Calculated properties

Formula & Functional & Remark & Site-to-site jump frequency per path along the second-easiest direction at 25 °C [s⁻¹] & Site-to-site jump frequency per path along the second-easiest direction at 100 °C [s⁻¹] & Site-to-site jump frequency per path along the second-easiest direction at 250 °C [s⁻¹] & Site-to-site jump frequency per path along the second-easiest direction at 400 °C [s⁻¹] \\
\hline
Mg monomer on Rh(110) & transition-state theory on PBEsol & the same calculation in r2SCAN+rVV10 missed its lab check on barriers & 5.6e-08 & 0.00056 & 20 & 6900 \\
individual Hf atom on an uncovered NiAl(110) substrate & transition-state theory on RPBE with r2SCAN+rVV10's prefactor & the same calculation in r2SCAN+rVV10 missed its lab check on barriers & 0.29 & 110 & 100000 & 4.5e+06 \\
a single Fe adatom on bare GaN(10-10) & transition-state theory on rev-vdW-DF2 with r2SCAN+rVV10's prefactor & the same calculation in r2SCAN+rVV10 missed its lab check on barriers; the adatom is metastable, as it's lower once it enters or rearranges the surface & 4.4e-10 & 1.2e-05 & 1.5 & 950 \\
Cr monomer on Al(110) & transition-state theory on PBEsol with r2SCAN+rVV10's prefactor & the same calculation in r2SCAN+rVV10 missed its lab check on barriers; the adatom is metastable, as it's lower once it enters or rearranges the surface & 1.7e-12 & 1.4e-07 & 0.057 & 74 \\